DFT results

Q: What does r²SCAN0 give for a Sr atom occupying a Ba lattice site in BaCu₂O₂ (space group I4₁/amd, tetragonal) (1 out of 6)?
A: The calculated widest gap in the density of states around EF is 3.641 eV and the calculated energy separation between the highest filled and lowest empty states is 3.641 eV.

Q: What does RS-DDH give for RbBe₄As₃ (space group P4/mmm, tetragonal)?
A: The calculated widest gap in the density of states around EF is 1.190 eV and the calculated energy separation between the highest filled and lowest empty states is 1.190 eV.